r2SCAN ΔSCF on r2SCAN+rVV10 geometries gives a surface W atom (bonded to 10 W, and to C of the adsorbate; level with the adsorbate-free surface's top heavy atom) beside the adsorbed product of the step GaMe3 → GaMe2* + Me* on bare (110)-oriented tungsten surface (coverage 0.88 per nm²) (remark: its lab check passed, but had no case like this; the product may have lower forms) a BE(W 4f7/2) relative to the Fermi edge with single-line experimental calibration of 31.19 eV, a W 4f7/2 CLS relative to the substrate component of -0.20 eV, an initial-state contribution to the substrate-referenced tungsten 4f7/2 binding-energy shift of -0.09 eV and a W 4f7/2 XPS shift due to final-state effects, measured from the substrate's own peak of -0.11 eV.
LAK ΔSCF on r2SCAN geometries gives a W atom (bonded to 1 H at 1.84 Å and 11 W at 2.67 to 3.19 Å; bonded to the added H; 3.2 Å into the electrode from the electrode's outer plane that the polarization points away from) at interstitial H (3.1 Å into the electrode from the electrode's outer plane that the polarization points away from) in a stack of W(001)/orthorhombic Hf₀.₅Zr₀.₅O₂/W(001) stack with 6.0 extra O atoms per nm² (remark: atoms' shifts narrowly missed their lab check; one small model of the interface; the stack has a lower, rebuilt form) a W 4f7/2 XPS peak position in binding energy (EF = 0, calibrated to one measured peak) of 31.10 eV and a W 4f core-level shift relative to the mean binding energy inside the defect-free electrode of 0.07 eV.